With DFT (LDA), we obtain for polar orthorhombic (Pca21) HfO2 with Ti on 6.25% of the cation sites ((111) film at +1% biaxial strain, one quasi-random Hf30Ti2O64 cell, single domain, axis 1 the long one and 3 along the polarization as counted from fluorite) (remark: not checked against measurements) an e33 of -1.61 C/m2, an e31 of -2.13 C/m2, an e32 of -1.72 C/m2, an e15 of -0.37 C/m2 and an e24 of 0.71 C/m2.
Calculations on wurtzite AlN alloyed with Ga and Gd at 12.5% and 12.5% of the cation sites, respectively (fully relaxed, single Al₃₆Ga₆Gd₆N₄₈ SQS, single domain) with DFT-r2SCAN (remark: not checked against measurements) yield an e33 of 1.46 C/m2, an e31 of -0.59 C/m2, an e15 of -0.38 C/m2 and an effective piezoelectric stress coefficient e31,f of a clamped film of -1.11 C/m2.
Calculations on vacancy-compensated Sm-doped Pca2₁ Hf₀.₅Zr₀.₅O₂, Sm on 18.8% of cation sites and vacancies on 4.69% of O sites (unstressed, one Hf₁₃Zr₁₃Sm₆O₆₁ special quasi-random structure, single-domain, long axis labelled 1, positive 3 along the polarization relative to the fluorite parent phase) with DFT-HSE06 (remark: not checked against measurements; the polar phase is strongly distorted; a more distorted form of the stress-free polar phase is lower) yield an e33 of -0.53 C/m2, an e31 of -0.26 C/m2, an e32 of -0.47 C/m2, an e15 of -0.03 C/m2 and an e24 of 0.58 C/m2.
With r2SCAN+rVV10, we obtain for polar orthorhombic Hf₀.₅Zr₀.₅O₂ (S.G. 29, Pca21), 3.12% O site vacancies, uncompensated (unstressed, one Hf₁₆Zr₁₆O₆₂ special quasi-random structure, single-domain, long axis labelled 1, positive 3 along the polarization relative to the fluorite parent phase) (remark: not checked against measurements) an e33 of -1.84 C/m2, an e31 of -1.41 C/m2, an e32 of -1.60 C/m2, an e15 of -0.21 C/m2 and an e24 of 0.67 C/m2.
With DFT-r2SCAN, we obtain for polar orthorhombic (Pca21) ZrO2 with Y on 12.5% of the cation sites and Ta on 12.5% of the cation sites (stress-free, one quasi-random Zr24Y4Ta4O64 cell, single domain, axis 1 the long one and 3 along the polarization as counted from fluorite) (remark: not checked against measurements) an e33 of -1.82 C/m2, an e31 of -2.55 C/m2, an e32 of -2.05 C/m2, an e15 of -0.38 C/m2 and an e24 of 0.74 C/m2.
Calculations on ZrO₂ in the polar orthorhombic Pca2_1 phase ((101) film, equibiaxial strain +2%, single domain, long axis labelled 1, polarization axis labelled 3 with its sense taken from the fluorite parent) with DFT-r2SCAN (remark: not checked against measurements) yield an e33 of -1.68 C/m2, an e31 of -2.99 C/m2, an e32 of -2.08 C/m2, an e15 of -0.39 C/m2 and an e24 of 0.78 C/m2.
Calculations on vacancy-compensated Ba-doped Pca2₁ HfO₂, Ba on 3.12% of cation sites and vacancies on 1.56% of O sites (unstressed, one Hf₃₁BaO₆₃ special quasi-random structure, single-domain, long axis labelled 1, positive 3 along the polarization relative to the fluorite parent phase) with DFT-HSE06 (remark: not checked against measurements) yield an e33 of -1.31 C/m2, an e31 of -1.93 C/m2, an e32 of -1.58 C/m2, an e15 of -0.35 C/m2 and an e24 of 0.44 C/m2.
With DFT-PBEsol, we obtain for wurtzite GaN with Gd on 8.33% of the cation sites (stress-free, one quasi-random Ga44Gd4N48 cell, single domain) (remark: not checked against measurements) an e33 of 1.02 C/m2, an e31 of -0.48 C/m2, an e15 of -0.30 C/m2 and an effective piezoelectric stress coefficient e31,f of a clamped film of -0.82 C/m2.